Computed values

compound	space group	system	method	remark	result
YSeS	Immm	electrons	HSE06 + spin-orbit coupling	-	absolute Seebeck coefficient S(T = 900 K) at doping level N = 1e+18 cm⁻³ -686 uV/K; absolute Seebeck coefficient S(T = 900 K) at doping level N = 1e+19 cm⁻³ -495 uV/K; absolute Seebeck coefficient S(T = 900 K) at doping level N = 1e+20 cm⁻³ -297 uV/K; absolute Seebeck coefficient S(T = 900 K) at doping level N = 1e+21 cm⁻³ -97 uV/K
Mo3Te2Se2S2	P3m1, no. 156	hole carriers	r²SCAN + spin-orbit coupling	The undoped crystal's own electrons and holes change the coefficient by 10 μV/K or more up to 10²⁰ per cm³ at 300 K, up to 10²¹ at 600 K and up to 10²¹ at 900 K, and the second set's often at heavier doping and lower temperature too. Those values hang on the overlap, and on giving electrons and holes the same relaxation time. r2SCAN can close a real gap. HSE06 gives these bands no gap	absolute Seebeck coefficient S(T = 900 K) at doping level N = 1e+18 cm⁻³ 0 uV/K; absolute Seebeck coefficient S(T = 900 K) at doping level N = 1e+19 cm⁻³ 1 uV/K; absolute Seebeck coefficient S(T = 900 K) at doping level N = 1e+20 cm⁻³ 15 uV/K; absolute Seebeck coefficient S(T = 900 K) at doping level N = 1e+21 cm⁻³ 60 uV/K
SiAs4Se8	F-43m, no. 216	electrons in the conduction band	HSE06 + spin-orbit coupling	-	absolute Seebeck coefficient S(T = 900 K) at doping level N = 1e+18 cm⁻³ -525 uV/K; absolute Seebeck coefficient S(T = 900 K) at doping level N = 1e+19 cm⁻³ -370 uV/K; absolute Seebeck coefficient S(T = 900 K) at doping level N = 1e+20 cm⁻³ -185 uV/K; absolute Seebeck coefficient S(T = 900 K) at doping level N = 1e+21 cm⁻³ -52 uV/K
Y2ZrO5 (yttrium zirconium oxide)	Pnma, no. 62	electrons in the conduction band	r²SCAN + spin-orbit coupling	-	absolute Seebeck coefficient S(T = 900 K) at doping level N = 1e+18 cm⁻³ -610 uV/K; absolute Seebeck coefficient S(T = 900 K) at doping level N = 1e+19 cm⁻³ -412 uV/K; absolute Seebeck coefficient S(T = 900 K) at doping level N = 1e+20 cm⁻³ -222 uV/K; absolute Seebeck coefficient S(T = 900 K) at doping level N = 1e+21 cm⁻³ -74 uV/K
C6H4Ag2N4	P21/c, no. 14	hole carriers	HSE06 + spin-orbit coupling	-	absolute Seebeck coefficient S(T = 900 K) at doping level N = 1e+18 cm⁻³ 797 uV/K; absolute Seebeck coefficient S(T = 900 K) at doping level N = 1e+19 cm⁻³ 599 uV/K; absolute Seebeck coefficient S(T = 900 K) at doping level N = 1e+20 cm⁻³ 402 uV/K; absolute Seebeck coefficient S(T = 900 K) at doping level N = 1e+21 cm⁻³ 213 uV/K
BaCa2P2 (barium calcium phosphide)	P-3m1, no. 164	electrons in the conduction band	HSE06 + spin-orbit coupling	-	absolute Seebeck coefficient S(T = 900 K) at doping level N = 1e+18 cm⁻³ -671 uV/K; absolute Seebeck coefficient S(T = 900 K) at doping level N = 1e+19 cm⁻³ -473 uV/K; absolute Seebeck coefficient S(T = 900 K) at doping level N = 1e+20 cm⁻³ -278 uV/K; absolute Seebeck coefficient S(T = 900 K) at doping level N = 1e+21 cm⁻³ -108 uV/K
CaYCuSe2S	Cmcm	electrons	r²SCAN + spin-orbit coupling	-	absolute Seebeck coefficient S(T = 900 K) at doping level N = 1e+18 cm⁻³ -598 uV/K; absolute Seebeck coefficient S(T = 900 K) at doping level N = 1e+19 cm⁻³ -402 uV/K; absolute Seebeck coefficient S(T = 900 K) at doping level N = 1e+20 cm⁻³ -212 uV/K; absolute Seebeck coefficient S(T = 900 K) at doping level N = 1e+21 cm⁻³ -70 uV/K
Li4Ba3Sb4 (lithium barium antimonide)	Immm, no. 71	electrons in the conduction band	HSE06 + spin-orbit coupling	-	absolute Seebeck coefficient S(T = 900 K) at doping level N = 1e+18 cm⁻³ -8 uV/K; absolute Seebeck coefficient S(T = 900 K) at doping level N = 1e+19 cm⁻³ -18 uV/K; absolute Seebeck coefficient S(T = 900 K) at doping level N = 1e+20 cm⁻³ -85 uV/K
Bi2Ge3S6	C2/m, no. 12	electrons in the conduction band	r²SCAN + spin-orbit coupling	The undoped crystal's own electrons and holes change the coefficient by 10 μV/K or more up to 10¹⁸ per cm³ at 300 K, up to 10¹⁹ at 600 K and up to 10²⁰ at 900 K, and the second set's often at heavier doping and lower temperature too. Those values hang on the gap, and on giving electrons and holes the same relaxation time. r2SCAN usually makes a gap too narrow. HSE06 gives these bands a gap of 0.38 eV	absolute Seebeck coefficient S(T = 900 K) at doping level N = 1e+18 cm⁻³ -60 uV/K; absolute Seebeck coefficient S(T = 900 K) at doping level N = 1e+19 cm⁻³ -90 uV/K; absolute Seebeck coefficient S(T = 900 K) at doping level N = 1e+20 cm⁻³ -153 uV/K; absolute Seebeck coefficient S(T = 900 K) at doping level N = 1e+21 cm⁻³ -91 uV/K
NaAlGe (sodium aluminum germanide)	P4/nmm, no. 129	electrons in the conduction band	HSE06 + spin-orbit coupling	-	absolute Seebeck coefficient S(T = 900 K) at doping level N = 1e+18 cm⁻³ 53 uV/K; absolute Seebeck coefficient S(T = 900 K) at doping level N = 1e+19 cm⁻³ 51 uV/K; absolute Seebeck coefficient S(T = 900 K) at doping level N = 1e+20 cm⁻³ 38 uV/K; absolute Seebeck coefficient S(T = 900 K) at doping level N = 1e+21 cm⁻³ -72 uV/K
HgCu2GeTe3S	Cm, no. 8	electrons in the conduction band	HSE06 + spin-orbit coupling	-	absolute Seebeck coefficient S(T = 900 K) at doping level N = 1e+18 cm⁻³ -127 uV/K; absolute Seebeck coefficient S(T = 900 K) at doping level N = 1e+19 cm⁻³ -215 uV/K; absolute Seebeck coefficient S(T = 900 K) at doping level N = 1e+20 cm⁻³ -119 uV/K
K3SiTe3	C2/m, no. 12	electrons in the conduction band	HSE06 + spin-orbit coupling	-	absolute Seebeck coefficient S(T = 900 K) at doping level N = 1e+18 cm⁻³ -636 uV/K; absolute Seebeck coefficient S(T = 900 K) at doping level N = 1e+19 cm⁻³ -438 uV/K; absolute Seebeck coefficient S(T = 900 K) at doping level N = 1e+20 cm⁻³ -245 uV/K; absolute Seebeck coefficient S(T = 900 K) at doping level N = 1e+21 cm⁻³ -76 uV/K
hexagonal Ge2Sb2Te5	P-3m1	holes	r²SCAN + spin-orbit coupling	The undoped crystal's own electrons and holes change the coefficient by 10 μV/K or more up to 10¹⁹ per cm³ at 300 K, up to 10²⁰ at 600 K and up to 10²⁰ at 900 K, and the second set's often at heavier doping and lower temperature too. Those values, of which some even have their sign reversed, hang on the gap, and on giving electrons and holes the same relaxation time. r2SCAN usually makes a gap too narrow. HSE06 gives these bands a gap of 0.09 eV	absolute Seebeck coefficient S(T = 900 K) at doping level N = 1e+18 cm⁻³ -4 uV/K; absolute Seebeck coefficient S(T = 900 K) at doping level N = 1e+19 cm⁻³ 0 uV/K; absolute Seebeck coefficient S(T = 900 K) at doping level N = 1e+20 cm⁻³ 38 uV/K; absolute Seebeck coefficient S(T = 900 K) at doping level N = 1e+21 cm⁻³ 40 uV/K
NaLiSe	Pnma	holes	r²SCAN + spin-orbit coupling	-	absolute Seebeck coefficient S(T = 900 K) at doping level N = 1e+18 cm⁻³ 733 uV/K; absolute Seebeck coefficient S(T = 900 K) at doping level N = 1e+19 cm⁻³ 535 uV/K; absolute Seebeck coefficient S(T = 900 K) at doping level N = 1e+20 cm⁻³ 340 uV/K; absolute Seebeck coefficient S(T = 900 K) at doping level N = 1e+21 cm⁻³ 162 uV/K
Al2SrGeO6	C2/c, no. 15	electrons in the conduction band	r²SCAN + spin-orbit coupling	-	absolute Seebeck coefficient S(T = 900 K) at doping level N = 1e+18 cm⁻³ -533 uV/K; absolute Seebeck coefficient S(T = 900 K) at doping level N = 1e+19 cm⁻³ -336 uV/K; absolute Seebeck coefficient S(T = 900 K) at doping level N = 1e+20 cm⁻³ -155 uV/K
La3AuO6 (lanthanum gold oxide)	P2/m, no. 10	hole carriers	r²SCAN + spin-orbit coupling	-	absolute Seebeck coefficient S(T = 900 K) at doping level N = 1e+18 cm⁻³ 775 uV/K; absolute Seebeck coefficient S(T = 900 K) at doping level N = 1e+19 cm⁻³ 576 uV/K; absolute Seebeck coefficient S(T = 900 K) at doping level N = 1e+20 cm⁻³ 378 uV/K; absolute Seebeck coefficient S(T = 900 K) at doping level N = 1e+21 cm⁻³ 181 uV/K
Cu2HgSiTe2S2	C2	holes	r²SCAN + spin-orbit coupling	The undoped crystal's own electrons and holes change the coefficient by 10 μV/K or more up to 10¹⁸ per cm³ at 600 K and up to 10¹⁹ at 900 K, and the second set's often at heavier doping and lower temperature too. Those values, of which some even have their sign reversed, hang on the gap, and on giving electrons and holes the same relaxation time. r2SCAN usually makes a gap too narrow. HSE06 gives these bands a gap of 0.96 eV	absolute Seebeck coefficient S(T = 900 K) at doping level N = 1e+18 cm⁻³ -125 uV/K; absolute Seebeck coefficient S(T = 900 K) at doping level N = 1e+19 cm⁻³ 193 uV/K; absolute Seebeck coefficient S(T = 900 K) at doping level N = 1e+20 cm⁻³ 284 uV/K; absolute Seebeck coefficient S(T = 900 K) at doping level N = 1e+21 cm⁻³ 148 uV/K
Tl2PbZrSe4 (thallium lead zirconium selenide)	C2/c, no. 15	electrons in the conduction band	HSE06 + spin-orbit coupling	-	absolute Seebeck coefficient S(T = 900 K) at doping level N = 1e+18 cm⁻³ -484 uV/K; absolute Seebeck coefficient S(T = 900 K) at doping level N = 1e+19 cm⁻³ -332 uV/K; absolute Seebeck coefficient S(T = 900 K) at doping level N = 1e+20 cm⁻³ -165 uV/K; absolute Seebeck coefficient S(T = 900 K) at doping level N = 1e+21 cm⁻³ -59 uV/K
Y2ScN3 (yttrium scandium nitride)	P-3m1, no. 164	hole carriers	r²SCAN + spin-orbit coupling	The undoped crystal's own electrons and holes change the coefficient by 10 μV/K or more up to 10¹⁹ per cm³ at 600 K and up to 10¹⁹ at 900 K, and the second set's often at heavier doping and lower temperature too. Those values, of which some even have their sign reversed, hang on the gap, and on giving electrons and holes the same relaxation time. r2SCAN usually makes a gap too narrow. HSE06 gives these bands a gap of 0.98 eV	absolute Seebeck coefficient S(T = 900 K) at doping level N = 1e+18 cm⁻³ -106 uV/K; absolute Seebeck coefficient S(T = 900 K) at doping level N = 1e+19 cm⁻³ 165 uV/K; absolute Seebeck coefficient S(T = 900 K) at doping level N = 1e+20 cm⁻³ 274 uV/K; absolute Seebeck coefficient S(T = 900 K) at doping level N = 1e+21 cm⁻³ 122 uV/K
stannite-type SnHgCu2Se4	-	electrons in the conduction band	r²SCAN + spin-orbit coupling	The undoped crystal's own electrons and holes change the coefficient by 10 μV/K or more up to 10¹⁸ per cm³ at 300 K, up to 10¹⁹ at 600 K and up to 10²⁰ at 900 K, and the second set's often at heavier doping and lower temperature too. Those values hang on the gap, and on giving electrons and holes the same relaxation time. r2SCAN can close a real gap	absolute Seebeck coefficient S(T = 900 K) at doping level N = 1e+18 cm⁻³ -74 uV/K; absolute Seebeck coefficient S(T = 900 K) at doping level N = 1e+19 cm⁻³ -87 uV/K; absolute Seebeck coefficient S(T = 900 K) at doping level N = 1e+20 cm⁻³ -126 uV/K
BiGeF5	P1	electrons	HSE06 + spin-orbit coupling	-	absolute Seebeck coefficient S(T = 900 K) at doping level N = 1e+18 cm⁻³ -733 uV/K; absolute Seebeck coefficient S(T = 900 K) at doping level N = 1e+19 cm⁻³ -534 uV/K; absolute Seebeck coefficient S(T = 900 K) at doping level N = 1e+20 cm⁻³ -336 uV/K; absolute Seebeck coefficient S(T = 900 K) at doping level N = 1e+21 cm⁻³ -141 uV/K
CdZnSn2Sb4 (cadmium zinc tin antimonide)	I-4, no. 82	electrons in the conduction band	r²SCAN + spin-orbit coupling	The undoped crystal's own electrons and holes change the coefficient by 10 μV/K or more up to 10¹⁸ per cm³ at 300 K, up to 10¹⁹ at 600 K and up to 10¹⁹ at 900 K, and the second set's often at heavier doping and lower temperature too. Those values hang on the gap, and on giving electrons and holes the same relaxation time. r2SCAN usually makes a gap too narrow	absolute Seebeck coefficient S(T = 900 K) at doping level N = 1e+18 cm⁻³ -93 uV/K; absolute Seebeck coefficient S(T = 900 K) at doping level N = 1e+19 cm⁻³ -138 uV/K; absolute Seebeck coefficient S(T = 900 K) at doping level N = 1e+20 cm⁻³ -170 uV/K
double perovskite NbYBa2O6	-	hole carriers	HSE06 + spin-orbit coupling	-	absolute Seebeck coefficient S(T = 900 K) at doping level N = 1e+18 cm⁻³ 848 uV/K; absolute Seebeck coefficient S(T = 900 K) at doping level N = 1e+19 cm⁻³ 649 uV/K; absolute Seebeck coefficient S(T = 900 K) at doping level N = 1e+20 cm⁻³ 451 uV/K; absolute Seebeck coefficient S(T = 900 K) at doping level N = 1e+21 cm⁻³ 253 uV/K
filled skutterudite Ru4ThP12	-	electrons in the conduction band	HSE06 + spin-orbit coupling	-	absolute Seebeck coefficient S(T = 900 K) at doping level N = 1e+18 cm⁻³ 85 uV/K; absolute Seebeck coefficient S(T = 900 K) at doping level N = 1e+19 cm⁻³ 4 uV/K; absolute Seebeck coefficient S(T = 900 K) at doping level N = 1e+20 cm⁻³ -344 uV/K; absolute Seebeck coefficient S(T = 900 K) at doping level N = 1e+21 cm⁻³ -206 uV/K